Task: estimate the r²SCAN+U result for KBiFe2O5 (R3).
Answer: formation energy -1.59 eV/atom